DFT results

Q: What does HSE12s give for Ta₄NbC₅ (001) (I4/m) (4.4 Å thick) (remark: doubtful)?
A: The density of electronic states g(E) within roughly 0.2 eV on either side of the Fermi level is 0.250 states/eV per atom.

Task: estimate the DFT (LDA) result for a neutral Pt monovacancy in Pt₂Pd₇ (P-31m) (27-site supercell, μ_Pd at the Pd-rich limit) (remark: doubtful: it includes the strain energy of another functional's geometry).
Answer: E_f 1.96 eV

Q: What does DFT-PBEsol give for AuGaSe2 (Cc)?
A: The lattice parameter a is 8.966 Å, the length of lattice vector b is 8.749 Å and the lattice parameter c is 6.402 Å.

Task: estimate the DFT-r2SCAN result for a neutral Mo antisite on the Cu site (next to 4 Cu, 4 Mo and 4 Pt) in Mo₃Pt₂Cu₃ (P-4m2) (32-atom supercell).
Answer: average outward displacement of the defect's nearest neighbors 0.018 Å and greatest distance moved by any host atom 0.059 Å

Task: estimate the DFT-r2SCAN result for Cr replacing Ta in anti-CdI2-type ditantalum carbide (1/18 substitution).
Answer: lattice parameter a 3.096 Å, lattice parameter c 4.919 Å, mean distance between the dopant and its 3 nearest neighbours 2.074 Å and volumetric strain based on volume per atom -1.375 %

Q: What does DFT-PBEsol give for LiBa₄Bi₃O₁₂ (Im-3m)?
A: The ΔEf is -1.91 eV atom⁻¹.

Task: estimate the DFT-HSE06 result for the (10-10) surface of TlNO2 (P3121) (6.4 Å film).
Answer: calculated Eg^dir 3.280 eV

Task: estimate the DFT-PBEsol result for SrNi₄P₂ (P4₂/mnm).
Answer: density of electronic states g(E) within roughly 0.4 eV on either side of the Fermi level 0.736 states/eV per atom, Hill shear modulus 75.46 GPa, modulus of elasticity (Hill average) 194.9 GPa, elastic stiffness constant C11 220.5 GPa, elastic stiffness constant C12 101.4 GPa and elastic stiffness constant C13 133.0 GPa